First-principles data

| compound | symmetry | system | theory | remark | result |
|---|---|---|---|---|---|
| full-Heusler Co2GaMn | - | Zn substitutional on Mn, 1 in every 8 substituted | rVV10 | doubtful | net spin moment of the cell 28.7 μB |
| Sc2CrSbO8 | Cmmm | neutral Sc vacancy, 24-atom cell | DFT (r2SCAN) | - | net spin moment of the cell 0.967 μB |
| AgAuK2O4 | Amm2, No. 38 | neutral Au vacancy, periodic cell with 32 atoms | DFT (r2SCAN) | - | net spin moment of the cell 3 μB; largest spin moment on one atom 0.753 μB |
| Ca2H3Br | P-3m1 | neutral Ca interstitial, 54-atom cell | DFT (LDA) | doubtful: a missing or small moment may come from starting with too little spin, or none | net spin moment of the cell 0.000 μB; largest spin moment on one atom 0.000 μB |
| AlAs7Ga2In4 | Cm, No. 8 | neutral As vacancy (site 1 of 7), periodic cell with 42 atoms | DFT (r2SCAN) | doubtful: the moment doesn't fit the electron count, so bands are partly filled on this k-mesh | net spin moment of the cell 0.875 μB; largest spin moment on one atom 0.094 μB |
| AuMnO3 | P2_1/m, No. 11 | neutral Au interstitial, periodic cell with 30 atoms | vdW-DF-cx | not the ground state; doubtful: the moment doesn't fit the electron count, so bands are partly filled on this k-mesh | net spin moment of the cell 24.75 μB; largest spin moment on one atom 4.186 μB |
| MgV2O6 | C2/m | Sn substituting for V, 1 in 12 | PBEsol+U | - | net spin moment of the cell 0.999 μB; largest spin moment on one atom 0.465 μB |
| rubidium calcium hydride (RbCaH3) | Pm-3m, No. 221 | Ag substitutional on Ca, 1 in every 8 substituted | LAK | - | net spin moment of the cell 1 μB; largest spin moment on one atom 0.249 μB |